Computed values

crystal; symmetry; theory; volume [Å3/atom]
Rb2Au2Zr2PN3; Fmm2; DFT (PBEsol); 25